r2SCAN, for the best-conducting or the mean polarisation run on CPaRu₃ (space group Pm3̄m) finished: energy of the lowest plasmon for the best-conducting or the mean polarisation = 12.81 eV
r2SCAN, for the best-conducting or the mean polarisation run on Ba₃Ge₅ (space group Cmcm) (remark: above a zero of ε1 at 0.48 eV that is too damped to count) finished: energy of the lowest plasmon for the best-conducting or the mean polarisation = 11.62 eV
r2SCAN+rVV10, for the best-conducting or the mean polarisation run on I₂SeY₂ (space group P3̄m1) finished: energy of the lowest plasmon for the best-conducting or the mean polarisation = 16.40 eV
r2SCAN, for the best-conducting or the mean polarisation run on MoI2F6 (space group Fmm2) (remark: above a zero of ε1 at 3.10 eV that is too damped to count) finished: energy of the lowest plasmon for the best-conducting or the mean polarisation = 4.39 eV